Simulation summary

PbSi2C3 in P3m1, no. 156, substitutional Ga on the Si site (Ga_Si) (site 1 of 4), sublattice concentration 1/12 | DFT-r2SCAN | lattice constant a 3.291 Å | lattice constant c 16.51 Å | mean distance from the doped site to its 4 nearest neighbours 2.080 Å | change in volume per atom 0.902 %
KLi2AcBi2 in P-3m1, no. 164, substitutional Cd on the Li site (Cd_Li), sublattice concentration 1/8 | DFT-PBEsol (remark: doubtful) | substitution energy 0.9 eV
SrLa2Ag in P4mm, no. 99, neutral La vacancy (V_La) (next to 4 Ag, 8 La and 1 Sr), 32-site supercell, all Δμ = 0 relative to the elemental phases | PBEsol+D3(BJ) (remark: doubtful: it includes the strain energy of another functional's geometry) | defect formation energy 1.9 eV
WFe2Al in P4/mmm, (110) surface, 4.0 Å film | DFT-PBEsol | density of states within about 0.2 eV of the Fermi level 0.994 states/eV per atom | spin polarisation near the Fermi level -30.55 % | largest spin moment on one atom 0.469 μB
V2Sn in I4/mmm, no. 139, (101) facet, 12.1-Å-thick slab | DFT-r2SCAN | mean distance to the nearest neighbour 2.560 Å | distance between the film's outermost nuclei 10.60 Å | shortest distance between two atoms 2.398 Å
Fe2Ga3 in P-3m1, no. 164, (0001) facet, 4.9-Å-thick slab | DFT-PBEsol | surface energy 1.7 J/m2
VNiGe in Pnma, (001) surface, 3.5 Å film | OFR2 | density of states within about 0.2 eV of the Fermi level 0.968 states/eV per atom
Ta2Sn2S7Se in P3m1 | optPBE-vdW | density of states within about 0.4 eV of the Fermi level 0.328 states/eV per atom